DFT results

When HfZrO4 (space group P-4m2) (+1.5% shear strain between [001] and [110]) is calculated with GW (G₀W₀@PBE), the calculated energy band gap is 5.92 eV. When NbSi3C3Sn (space group P3m1) is calculated with DFT (LDA), the calculated energy band gap is 0.00 eV.